{"compound": "bare Ru(0001)", "system": "methoxo(methyl)bis(methylcyclopentadienyl)hafnium adsorbed on a full inhibitor layer of acetylacetone (enol) (bound by Hacac → C5H7O2* + ½ H2; 2.5 per nm²), 1.57 nm² cell", "method": "transition-state theory on rev-vdW-DF2//r2SCAN+rVV10", "remark": "not checked against measurements; with estimated vibrations", "activation energy of non-dissociative desorption at 250 °C (Arrhenius) [eV]": 0.75, "log10 k_des (k_des in s⁻¹) for desorption of the intact molecule at 150 °C": 9.8, "log10 k_des (k_des in s⁻¹) for desorption of the intact molecule at 250 °C": 11.5, "log10 k_des (k_des in s⁻¹) for desorption of the intact molecule at 350 °C": 12.7}
{"compound": "amorphous Al2O3 with 7.2 OH per nm²", "system": "Mo(CO)6 adsorbed on a full inhibitor layer of (dimethylamino)trimethylsilane (bound by SiMe3(NMe2) + H* → SiC3H9* + C2H7N; 2.7 per nm²), less one molecule per cell,, 1.11 nm² cell", "method": "transition-state theory on HSE06-D3(BJ)//r2SCAN+rVV10", "remark": "not checked against measurements; one patch of a glass that a learned potential made; the slab has a lower form; with estimated vibrations", "activation energy of non-dissociative desorption at 250 °C (Arrhenius) [eV]": 0.63, "log10 k_des (k_des in s⁻¹) for desorption of the intact molecule at 150 °C": 8.9, "log10 k_des (k_des in s⁻¹) for desorption of the intact molecule at 250 °C": 10.3, "log10 k_des (k_des in s⁻¹) for desorption of the intact molecule at 350 °C": 11.3}
{"compound": "amorphous SiO₂ with 4.1 OH/nm²", "system": "bis(cyclopentadienyl)cobalt adsorbed on a full inhibitor layer of (dimethylamino)trimethylsilane (bound by SiMe3(NMe2) + H* → SiC3H9* + C2H7N; 2.8 per nm²), less one molecule per cell,, cell footprint 1.45 nm²", "method": "transition-state theory on HSE06-D3(BJ)//r2SCAN+rVV10", "remark": "not checked against measurements; one patch of a glass that a learned potential made; the slab has a lower form; with estimated vibrations", "activation energy of non-dissociative desorption at 250 °C (Arrhenius) [eV]": 0.66, "log10 k_des (k_des in s⁻¹) for desorption of the intact molecule at 150 °C": 8.3, "log10 k_des (k_des in s⁻¹) for desorption of the intact molecule at 250 °C": 9.8, "log10 k_des (k_des in s⁻¹) for desorption of the intact molecule at 350 °C": 10.8}
{"compound": "bare Cu(111) slab", "system": "bis(cyclopentadienyl)ruthenium adsorbed on a full inhibitor layer of acetic acid (bound by AcOH → C2H3O2* + ½ H2; 6.7 per nm²), less one molecule per cell,, cell footprint 1.48 nm²", "method": "transition-state theory on r2SCAN+rVV10", "remark": "not checked against measurements; with estimated vibrations", "activation energy of non-dissociative desorption at 250 °C (Arrhenius) [eV]": 0.53, "log10(ν_des / s⁻¹) for desorption of the intact molecule at 250 °C": 16.3, "log10 k_des (k_des in s⁻¹) for desorption of the intact molecule at 150 °C": 10.0, "log10 k_des (k_des in s⁻¹) for desorption of the intact molecule at 250 °C": 11.2, "log10 k_des (k_des in s⁻¹) for desorption of the intact molecule at 350 °C": 12.0}
{"compound": "bare W(110) slab", "system": "MoF6 adsorbed on a full inhibitor layer of butanethiol (bound by BuSH → C4H9* + S* + ½ H2; 2.7 per nm²), less one molecule per cell,, cell footprint 1.48 nm²", "method": "transition-state theory on rev-vdW-DF2//r2SCAN+rVV10", "remark": "not checked against measurements; with estimated vibrations", "activation energy of non-dissociative desorption at 400 °C (Arrhenius) [eV]": 2.59, "log10 k_des (k_des in s⁻¹) for desorption of the intact molecule at 250 °C": -8.4, "log10 k_des (k_des in s⁻¹) for desorption of the intact molecule at 400 °C": -2.8, "log10 k_des (k_des in s⁻¹) for desorption of the intact molecule at 550 °C": 0.7}
{"compound": "amorphous Si3N4 with 4.3 NH2 and 4.3 NH per nm²", "system": "H2O adsorbed on a full inhibitor layer of CF3COOH (bound by CF3COOH + NH2* → C2O2F3* + NH3; 3.4 per nm²), 1.16 nm² cell", "method": "transition-state theory on ωB97M-V//r2SCAN+rVV10", "remark": "r2SCAN+rVV10 missed its lab check on layers' densities and losses; one patch of a glass that a learned potential made; the slab has a lower form", "activation energy of non-dissociative desorption at 250 °C (Arrhenius) [eV]": 0.48, "log10 k_des (k_des in s⁻¹) for desorption of the intact molecule at 150 °C": 9.5, "log10 k_des (k_des in s⁻¹) for desorption of the intact molecule at 250 °C": 10.6, "log10 k_des (k_des in s⁻¹) for desorption of the intact molecule at 350 °C": 11.3, "log10 k_des (k_des in s⁻¹) for desorption of the intact molecule at 450 °C": 11.8}
{"compound": "amorphous HfO₂ with 6.7 OH/nm²", "system": "(cyclopentadienyl)tris(dimethylamido)hafnium adsorbed on a full inhibitor layer of 2,2,6,6-tetramethyl-3,5-heptanedione (enol) (bound by Hthd + OH* → C11H19O2* + H2O; 1.7 per nm²), cell footprint 1.19 nm²", "method": "transition-state theory on optB88-vdW//r2SCAN+rVV10", "remark": "not checked against measurements; one patch of a glass that a learned potential made; with estimated vibrations", "activation energy of non-dissociative desorption at 250 °C (Arrhenius) [eV]": 0.90, "log10 k_des (k_des in s⁻¹) for desorption of the intact molecule at 150 °C": 8.4, "log10 k_des (k_des in s⁻¹) for desorption of the intact molecule at 250 °C": 10.4, "log10 k_des (k_des in s⁻¹) for desorption of the intact molecule at 350 °C": 11.8}
{"compound": "hydroxylated monoclinic ZrO₂(1̄11) with 4.5 bridging OH nm⁻²", "system": "tetrakis(dimethylamido)zirconium adsorbed on a full inhibitor layer of bis(dimethylamino)dimethylsilane (bound by SiMe2(NMe2)2 + H* → SiC4H12N* + C2H7N; 2.3 per nm²), less one molecule per cell,, cell footprint 1.33 nm²", "method": "transition-state theory on rev-vdW-DF2//r2SCAN+rVV10", "remark": "not checked against measurements; with estimated vibrations", "activation energy of non-dissociative desorption at 250 °C (Arrhenius) [eV]": 1.47, "log10 k_des (k_des in s⁻¹) for desorption of the intact molecule at 150 °C": 7.7, "log10 k_des (k_des in s⁻¹) for desorption of the intact molecule at 250 °C": 11.1}
{"compound": "bare (100) face of TiN", "system": "MoOCl4 adsorbed on a full inhibitor layer of pyridine (bound by pyridine → C5H4N* + ½ H2; 4.5 per nm²), less one molecule per cell,, cell footprint 1.78 nm²", "method": "transition-state theory on optB88-vdW//r2SCAN+rVV10", "remark": "not checked against measurements; with estimated vibrations", "activation energy of non-dissociative desorption at 400 °C (Arrhenius) [eV]": 2.67, "log10 k_des (k_des in s⁻¹) for desorption of the intact molecule at 250 °C": -7.4, "log10 k_des (k_des in s⁻¹) for desorption of the intact molecule at 400 °C": -1.6, "log10 k_des (k_des in s⁻¹) for desorption of the intact molecule at 550 °C": 2.0}
{"compound": "bare Mo(110)", "system": "tricarbonyl(cycloheptatriene)molybdenum adsorbed on a full inhibitor layer of pyridine (bound by pyridine → C5H4N* + ½ H2; 4.6 per nm²), 1.54 nm² cell", "method": "transition-state theory on r2SCAN+rVV10", "remark": "not checked against measurements; with estimated vibrations", "activation energy of non-dissociative desorption at 250 °C (Arrhenius) [eV]": 0.52, "log10(ν_des / s⁻¹) for desorption of the intact molecule at 250 °C": 17.9, "log10 k_des (k_des in s⁻¹) for desorption of the intact molecule at 150 °C": 11.7, "log10 k_des (k_des in s⁻¹) for desorption of the intact molecule at 250 °C": 12.9}